Calculated properties

ZrMoAl (Amm2) | DFT (r2SCAN) | E_form: -0.37 eV per atom
monoclinic W₂O₅ (P2/m, monoclinic) | r²SCAN+U | E_form: -2.08 eV per atom [experimental value: W2O5 (phase not stated): formation enthalpy = -1419.2 kJ/mol]